First-principles data

crystal; space group; system; method; remark; result
CaWF6; Fm-3m; -; GGA-PBEsol; -; average volume per atom 18 A^3/atom
NiB; C2/c; Cl_{B}, 1/16 substitution; HSE; -; electronic DOS in a window of about ±0.4 eV centered on the Fermi energy 0.262 states/eV per atom
Sr3NiAl3Ge2; P-62m; -; HSE; -; E_f -0.4 eV atom⁻¹
SnP2O6F2; P-3; -; SevenNet-l3i5+D3(BJ) (machine-learned potential); -; "isotropic shear modulus μ (Hill approximation) 21.08 GPa; Hill-averaged Young's modulus 48.02 GPa; stiffness matrix element C11 78.74 GPa; stiffness matrix element C12 -3.48 GPa; stiffness matrix element C13 12.30 GPa; stiffness matrix element C33 22.65 GPa"
Mn2CoAl; F-43m; Li substituting for Mn (next to 4 Co and 4 Mn), 1 in 16; vdW-DF-C09; doubtful: the moment doesn't fit the electron count, so bands are partly filled on this k-mesh; "total spin moment m_s of the cell 53.85 μ_B; max. atomic spin moment m_s 3.268 μ_B"
TeSe (001); P212121; 16.8 Å thick; r²SCAN; doubtful: it includes the strain energy of another functional's geometry; surface energy 0.0 J/m2
Ba2AgO4 (001); I4/mmm; 6.4 Å thick; DFT-LDA; -; WF 3.4 eV
Ca6RhPt; Amm2; V_{Ca}^{0} (site 2 of 4), 24-atom simulation cell, with respect to the elemental phases; HSE; doubtful: it includes the strain energy of another functional's geometry; defect formation energy 1.7 eV
La2PdAgGe2; P-6m2; neutral Pd vacancy, 24-atom cell; GGA-PBEsol; -; electronic DOS in a window of about ±0.4 eV centered on the Fermi energy 0.695 states/eV per atom
TaWS4; Pmmn; sheet, 1 layer; rVV10; -; WF 6.0 eV
BaCaSi (100); Pnma; 4.2 Å thick; r²SCAN; -; surface energy 0.5 J/m2
Cs2AuAs; Cmcm; neutral Au vacancy, 32-atom cell; r²SCAN+D3(BJ)-ATM; doubtful: the moment doesn't fit the electron count, so bands are partly filled on this k-mesh; "total spin moment m_s of the cell 0.756 μ_B; max. atomic spin moment m_s 0.133 μ_B"
pyrite-type PdN2 (001); -; 12.1 Å thick; GGA-PBEsol; doubtful: the cells may differ in a second way, such as a distortion that only some of them made, so their differences needn't come from the stated change; surface energy -1.2 J/m2
W3FeB3; Cmcm; vanadium atom occupying a W lattice site (15-fold site), 1/18 substitution; r²SCAN+SOC; -; electronic DOS in a window of about ±0.4 eV centered on the Fermi energy 0.496 states/eV per atom
Sc3CP; Cmcm; F_{C}, 1/6 substitution; r²SCAN; doubtful: the average over energy may be far from the value at the Fermi level itself, and can even change the other way; electronic DOS in a window of about ±0.4 eV centered on the Fermi energy 0.674 states/eV per atom
Ru2Rh2NiAl5; -; film, in (110) orientation,, t ≈ 8 Å, outermost Ru atoms replaced with Ir; r²SCAN; -; electronic DOS in a window of about ±0.2 eV centered on the Fermi energy 0.387 states/eV per atom